Computed values

With optB86b-vdW, we obtain for a neutral Ge vacancy in Si2SnGe in P-4m2 (32-atom cell, from the pure elements) (remark: doubtful: it includes the strain energy of another functional's geometry) a defect formation energy of 3.1 eV.

With DFT-PBEsol, we obtain for neutral antisite Sb on the Ga sublattice (next to 4 As) in Ga3AlAs3Sb in #6 (32-atom supercell, referenced to the pure elements) (remark: doubtful) a defect formation energy of 1.8 eV.